Calculated properties

monoclinic hafnium oxide (P2_1/c), W_Hf–S_O complex, charge +1, spin 1/2, on the O site with 4 Hf at a mean 2.20 Å, about C1 symmetry, nucleus: W with 6 O at 1.86 to 2.37 Å and 1 S at 2.27 Å, part of the defect and with the most spin; DD-PBE0 on HSE06 geometries; local spin population from Voronoi analysis 0.735 electrons
diamond cubic silicon (Fd-3m), Sn_Si–S_Si complex, charge +1, spin 1/2, about C3v symmetry, nucleus: Si with 4 Si at 2.35 to 2.37 Å, 3.76 Å from the atom with the most spin, mean of 6 alike; DFT-HSE06 (remark: probably depends on the cell's size); local spin population from Voronoi analysis 0.012 electrons; s contribution to the site's PAW-sphere spin magnetisation 0.002 electrons; site-projected net spin of p character (PAW sphere) 0.002 electrons; integrated d spin density inside the atomic PAW sphere 0.001 electrons